First-principles data

Within DFT (r2SCAN), a Cd$_{\mathrm{Mg}}$ center (site 2 of 5) in SnInMg$_{14}$ (space group P4/mmm) (substituted fraction x = 1/28) is found to have a cell length a of 6.330 Å, a lattice constant c of 8.942 Å, an average distance from the dopant site to its 12 nearest neighbors of 3.155 Å and a change in cell volume per atom of -0.639 %.
Within hybrid DFT (HSE06), a neutral Mg vacancy (next to 12 Mg) in Mg14CrGa (space group P-6m2) (32-atom cell) is found to have an electronic density of states near the Fermi level (within about 0.4 eV) of 0.325 states/eV per atom, a DOS spin polarization near E$_{F}$ of -6.19 %, a net spin magnetisation per cell of 8.714 μB and a max. atomic spin moment m$_{s}$ of 4.343 μB.